DFT results

## RaMgPH (P3m1), -1% biaxial strain in the (0001) plane
WC results
theoretical Eg (direct): 2.210 eV